one Pb atom on free-standing monolayer 1H-MoTe2 with one Te vacancy in the upper face, at the transition state for passing through by r2SCAN+rVV10 -> z coordinate relative to the sheet's mid-plane -1.84 Å, Pb Bader charge 0.23 e, Hirshfeld spin moment of Pb 0.00 Bohr magnetons, spin moment of the whole cell (N↑ − N↓) 0.0 Bohr magnetons, shortest Pb–Te interatomic distance 2.66 Å, shortest Pb–Mo interatomic distance 2.91 Å
one Sr atom on unsupported 1T-PtSe2 monolayer with one missing Pt atom, where it lands from below by r2SCAN+rVV10 (remark: this method missed its lab check; the atom pulls one of the sheet's from its place) -> z coordinate relative to the sheet's mid-plane -2.13 Å
one cesium atom on free-standing monolayer 1H-WSe2 with oxygen in place of one selenium of the upper face, where it lands from above by r2SCAN+rVV10 (remark: this method missed its lab check) -> z coordinate relative to the sheet's mid-plane 3.87 Å
one Sc atom on free-standing monolayer 1T-HfSe2 with one Se vacancy in the upper face, at the transition state for passing through by r2SCAN+rVV10 -> z coordinate relative to the sheet's mid-plane 0.02 Å, Sc Bader charge 1.57 e, shortest Sc–Se interatomic distance 2.50 Å, shortest Sc–Hf interatomic distance 3.08 Å, energy cost of deforming the sheet 3.78 eV